DFT results

Within transition-state theory on HSE06-D3(BJ)//r2SCAN+rVV10 with a CCSD(T) cluster correction, the etch step (*O)2SiF2 + H2S(g) → (*O)SiF2(SH) + *OH (H2S breaking the Si-O back bond; once the site has reacted with 1 HF) on single-silanol-terminated (101) surface of α-cristobalite SiO2 with a hydroxyl density of 4.9 nm⁻² (periodic slab with a lateral area of 1.63 nm²) (remark: r2SCAN+rVV10 missed its lab check on barriers; a higher saddle may lie on the way) is found to have a log10 reaction rate (s⁻¹ per free site, from gas, 1 Torr, 25 °C) of -25.8, a log10 reaction rate (s⁻¹ per free site, from gas, 1 Torr, 250 °C) of -14.0, a log10 reaction rate (s⁻¹ per free site, from gas, 1 Torr, 600 °C) of -7.6, a log10 of the rate constant in s⁻¹ for passage from the adsorbed state through the TS at 25 °C of -23.2, a log10 of the rate constant in s⁻¹ for passage from the adsorbed state through the TS at 250 °C of -8.4 and a log10 of the rate constant in s⁻¹ for passage from the adsorbed state through the TS at 600 °C of -0.5.
Within DFT-r2SCAN, an O atom (bonded to 3 In and 1 Zn; 3.43 Å from the defect) at interstitial H (charge -1; as H on metal; nearest metals In at 1.9 Å, In at 1.9 Å, In at 2.4 Å, Zn at 2.7 Å and In at 3.0 Å) in amorphous indium gallium zinc oxide with an atomic ratio of In:Ga:Zn = 10:1:1 (remark: such values missed their lab check; a learned potential made the glass; usually not the lowest form at this charge) is found to have an oxygen-17 quadrupolar coupling C_Q of 1.28 MHz and an EFG tensor asymmetry of 0.28.